First-principles data

DFT (r2SCAN) gives VHfSi [I4/mmm, No. 139] (remark: metallic, and in good metals electrons carry most of the heat) a Pugh's ratio B/G of 1.94, a longitudinal sound velocity of 5.32 km/s, a transverse sound velocity of 2.94 km/s, an average sound velocity of 3.27 km/s, a Debye temperature of 387 K and a lower limit of lattice thermal conductivity of 0.98 W m-1 K-1.

DFT (r2SCAN) gives SnGa14Zn [P4/mmm, No. 123] a volume per atom of 18.4 Å³ per atom.

hybrid DFT (HSE06) predicts that Ba8Cu8O19 [P1] has a calculated Eg of 0.00 eV.

r2SCAN+rVV10 predicts that Np2KCs3Se6 [C2/m, No. 12] has a me* (DOS) of 14 m0, an effective density of states in the conduction band at 300 K of 1.4e+21 cm^-3, a separation between the lowest conduction band and the next one of the same spin of 0.10 eV, a hole effective mass mh* of 1.9 m0, a hole DOS mass mdh of 2.1 m0 and an effective density of states at the valence band edge at 300 K of 7.9e+19 cm^-3.

DFT (r2SCAN) predicts that Hg6SnP4Cl6 [P213] has a K0 of 46 GPa.

DFT (r2SCAN) predicts that Ga4Zr3 [Cmcm, No. 63] has a CIE L* of 75, an a* (CIELAB colour) of 1, a CIELAB b* (+ yellow, − blue) of 3 and a CIELAB chroma of 4.

DFT (r2SCAN) gives GaIn2Ag [Amm2, No. 38] a ħω_p of 8.09 eV, an rms electron group velocity at EF of 12.1 ×10⁵ m/s, a ρλ of 9.59 ×10⁻¹⁶ Ω m², a smallest principal plasma frequency of 7.44 eV, a maximum Drude plasma frequency of 8.49 eV and a ρλ product along the best axis of 8.81 ×10⁻¹⁶ Ω m².

r2SCAN+U+rVV10 gives Sn2MnBaBr8 [P-1, No. 2] a m*h (15° off [11−1]) of 1.8 m0, a m*h (12° off [1−1−1]) of 2.5 m0 and a m*h (18° off [101]) of 14 m0.

r2SCAN+rVV10 gives Ni2IrSe6 [C2/m] an orbital-resolved DOS at EF for Ni 3d (eV⁻¹ per Ni atom) of 0.17, an orbital-resolved DOS at EF for Ir 5d (eV⁻¹ per Ir atom) of 0.31 and an orbital-resolved DOS at EF for Se 4p (eV⁻¹ per Se atom) of 0.24.

DFT (r2SCAN) gives PtPdRhSb [P4/nmm, No. 129] a DOS at the Fermi level of 0.36 per eV per atom.

DFT (r2SCAN) predicts that CoY4Se3 [P2/c, No. 13] has a valence-band hole effective mass at an angle of 6° to a of 1.2 m0, a m*h,b of 1.5 m0 and a mh* (6° from c*) of 2.9 m0.

DFT (r2SCAN) gives Ga2ZnCoSr [P4/mmm, No. 123] a volume per atom of 19.7 Å³ per atom.

r2SCAN+rVV10 shifted to the HSE06 gap predicts that ZnPbRb2Cl6 [R-3, No. 148] has a long-wavelength index of refraction of 1.85, a clamped-ion dielectric permittivity ε(∞) of 3.43, an index of refraction n for 589 nm light of 1.90, a long-wavelength birefringence of 0.025, a 589 nm birefringence of 0.028 and a V-number of 23.

hybrid DFT (HSE06) predicts that MnTlBr4 [P-1, No. 2] has a highest Mn on-site moment magnitude within atom-centered spheres of 3.98 Bohr magnetons.

DFT (r2SCAN) predicts that Ru2ZnSi [Cmcm] has a 400–700 nm absorption cross section per volume of a sphere in water in the small-particle limit of 16 μm²/μm³ and a 700–1350 nm absorption cross section per volume of a sphere in water in the small-particle limit of 4.8 μm²/μm³.

DFT (r2SCAN) predicts that RuMn2Se4 [C2/m, No. 12] has an average Mn Bader charge of 1.15 e, an average Ru Bader charge of 0.44 e and an average Se Bader charge of -0.69 e.